First-principles data

formula	case	functional	result
GaS (gallium monosulfide)	nanosheet, two layers, turned 180°, S over a hollow	DFT-LDA	ionization energy 6.10 eV
WSSe	nanosheet, two layers, turned 180°, S over a hollow	r²SCAN+rVV10	calculated band gap E$_{g}$ 1.21 eV